Calculated properties

At the HSE06-D3(BJ)//r2SCAN+rVV10 with a ωB97M-V cluster correction level, the reaction Mg-O-H* + Zr(NMe2)4 → Mg-O-Zr(NMe2)3* + HNMe2 (next cycle's ligand exchange; following O-H* + MgCp2 → O-Mg(C5H5)* + CpH and then O-Mg(C5H5)* + H2O → O-Mg(OH)* + CpH; the grafted Mg is bonded to two O and one OH of the surface) on SiO2(101) (α-cristobalite, 4.9 single silanols/nm²) (1.63 nm² cell) (remark: r2SCAN+rVV10 missed its lab check on barriers; a barrierless path may exist; a lower path may exist; the starting surface has a lower form) shows a transition-state energy above the adsorbed reactants of 0.44 eV, a TS energy relative to isolated reactants of -1.64 eV, a reverse activation energy relative to the adsorbed products of 1.26 eV and an overall Ea (max. rise from any state to a later state, incl. desorption) of 1.30 eV.
At the r2SCAN+rVV10 level, the ligand transfer O* + Hacac → O-H* + acac*, which hands acac to a top Sc atom (originally bonded to 5 O) on bare bixbyite Sc2O3(111) (1.67 nm² cell) (remark: not checked against measurements; a lower path may exist) shows a ΔE‡ relative to the adsorbed state of 0.17 eV, a transition state energy with respect to the separated reactants of -1.44 eV, a reverse reaction barrier of 0.83 eV and a highest overall barrier between any state and a later state on the energy profile of 0.17 eV.
At the HSE06-D3(BJ)//r2SCAN+rVV10 level, the etch step (*Ge)2(*GeI)GeI + I(g) → (*Ge)2GeI2 + *GeI• (I• breaking the Ge-Ge dimer bond) on Ge(100)-(2×1), with one I on each dimer atom (1.28 nm² cell) (remark: this method missed its lab check on barriers; a barrierless path may exist; its electronic state is in doubt; semilocal DFT tends to lower or remove radicals' barriers) shows a ΔE‡ relative to the adsorbed state of 0.90 eV and a highest overall barrier between any state and a later state on the energy profile of 0.90 eV.
According to RPBE//r2SCAN+rVV10, the etch step (*N)3Si(NH2) + HCl(g) → (*N)3SiCl + NH3(g) (HCl replacing NH2) on β-Si3N4(10-10) surface with 4.5 NH2 groups and 4.5 NH groups per nm² (1.32 nm² cell) (remark: r2SCAN+rVV10 missed its lab check on barriers; a higher saddle may lie on the way; a lower path may exist; a proton is already shared or passed in the adsorbed state; the saddle covers only a later part of the step) has an intrinsic activation barrier (referenced to the adsorbed reactants) of 1.41 eV.
At the HSE06-D3(BJ)//r2SCAN+rVV10 level, the etch step (*As)2(*AsF)GaF → the surface without it + GaF(g) (GaF leaving; once the site has reacted with 1 F2) on clean GaAs(110) surface (1.35 nm² cell) (remark: not checked against measurements; a spin crossing wasn't calculated; a structure isn't fully relaxed; it's only for a move to another site; its electronic state is in doubt; the saddle may be that of another motion) shows an activation energy Ea of 2.71 eV and a reverse activation energy relative to the adsorbed products of 1.09 eV.
At the RPBE//r2SCAN+rVV10 level, the reaction Ge2H6(g) → GeH3* + GeH3* (dissociative adsorption; the two halves go to facing atoms of two dimer rows) at whichever two nearby dimer atoms give the lowest path (bare Si and bare Si) on clean Si(001)-(2×1) surface, εxx = εyy = +1.5% (2.44 nm² cell) (remark: r2SCAN+rVV10 missed its lab check on barriers; a barrierless path may exist; a spin crossing wasn't calculated; the path was followed in a higher electronic state) shows a transition-state energy relative to the adsorbed state of 0.79 eV.
According to HSE06-D3(BJ)//r2SCAN+rVV10, the reaction O-Hf(C5H5)(NMe2)2* + H2O → O-Hf(C5H5)(NMe2)(OH)* + HNMe2 (co-reactant's ligand exchange; following O-H* + HfCp(NMe2)3 → O-Hf(C5H5)(NMe2)2* + HNMe2; the grafted Hf is bonded to one O and one OH of the surface) on amorphous HfO2 with 6.7 OH per nm² (1.19 nm² cell) (remark: r2SCAN+rVV10 missed its lab check on barriers; a higher saddle may lie on the way; one patch of a glass that a learned potential made; the barrier may be largely the molecule's release from another site) has a transition-state energy relative to the adsorbed state of 0.76 eV, an ETS relative to separated reactants of -0.05 eV and a reverse activation energy from the adsorbed products of 1.51 eV.
At the RPBE//r2SCAN+rVV10 level, the etch step *Zn + *OH + HF(g) + H2O(g) → *Zn-F + H2O(g) + H2O(g) (HF turning OH into H2O, with H2O as the proton's relay) on hydroxylated wurtzite ZnO(10-10), with 3.0 terminal OH, 3.0 bridging OH and 3.0 H2O per nm² (1.34 nm² cell) (remark: not checked against measurements) shows an intrinsic activation barrier (referenced to the adsorbed reactants) of 0.43 eV, a TS energy relative to isolated reactants of -0.22 eV, a reverse activation energy relative to the adsorbed products of 0.27 eV and an overall Ea (max. rise from any state to a later one, incl. desorption) of 0.43 eV.
At the HSE06-D3(BJ)//r2SCAN+rVV10 level, the reaction N2H4(g) + Cl* → N2H3* + HCl(g) (exchange with a surface group; the molecule's H atom bonds to the surface group's Cl atom, and the rest of the molecule stays on the surface) at a surface Ga atom on otherwise unpassivated GaN(10-10) surface (a neighbouring N bears H, 1.32 nm² cell) (remark: not checked against measurements; a lower path may exist; the products lie above the transition state; the saddle covers only part of the step; the saddle may be that of another motion) shows a transition-state energy relative to the adsorbed state of 1.74 eV, an ETS relative to separated reactants of -0.55 eV and an effective energy barrier including the desorption step (largest climb from any state to any later state) of 2.83 eV.
At the HSE06-D3(BJ)//r2SCAN+rVV10 level, the reaction O-AlMe(OiPr)* + H2O → O-Al(OH)(OiPr)* + CH4 (co-reactant's ligand exchange; following O-H* + AlMe2(OiPr) → O-AlMe(OiPr)* + CH4; the grafted Al is bonded to one O and one OH of the surface) on hexagonal La2O3(0001) hydroxylated to 10.0 OH/nm² (1.20 nm² cell) (remark: r2SCAN+rVV10 missed its lab check on barriers) shows a transition-state energy relative to the adsorbed state of 1.22 eV, an ETS relative to separated reactants of 0.46 eV and a reverse activation energy from the adsorbed products of 2.19 eV.
At the RPBE//r2SCAN+rVV10 level, the reaction H2O(g) → OH* + H* (dissociative adsorption; OH goes to the Ga atom and H to the Sb atom) at two bonded surface atoms (bare Ga and bare Sb) on clean (110) surface of GaSb (1.58 nm² cell) (remark: r2SCAN+rVV10 missed its lab check on barriers) shows a transition-state energy relative to the adsorbed state of 1.42 eV, an ETS relative to separated reactants of 1.09 eV and an Ea,rev of 0.65 eV.
According to r2SCAN+rVV10, the etch step H(g) → H (on its neighbour Si), with the surface's Ge-Si parted (the first reaction of H• near the Ge-Si back bond of (*Si)2(*SiH)GeH) on H-terminated Si0.5Ge0.5(100)-(2×1) surface with one H per dimer atom (near the site: one Si atom starts bonded to Si at 2.35, Ge at 2.38, Ge at 2.40, Ge at 2.41 Å, 1.22 nm² cell) (remark: this method missed its lab check on barriers; another bond may react more easily; no saddle was found; one random arrangement of the alloy; semilocal DFT tends to lower or remove radicals' barriers) has an energy barrier from the start of the reaction path of 0.00 eV.